Calculated properties

- tetragonal RuO2 (ruthenium oxide) [No. 136], F at a vacancy trap on the Ru sublattice: r2SCAN+rVV10 on rescaled r2SCAN geometries (remark: not checked against measurements; run without spin, though r2SCAN would give the crystal moments) log10 of the vacancies per host atom needed to trap half of the F (100 °C) -28.5, log10 of the vacancies per host atom needed to trap half of the F (400 °C) -15.7, log10 of the vacancies per host atom needed to trap half of the F (800 °C) -9.8
- hexagonal Zr (zirconium) [No. 194], F–vacancy complex: PBEsol on rescaled r2SCAN geometries (remark: not checked against measurements) log10 of the vacancies per host atom needed to trap half of the F (100 °C) -8.4, log10 of the vacancies per host atom needed to trap half of the F (400 °C) -5.0, log10 of the vacancies per host atom needed to trap half of the F (800 °C) -3.4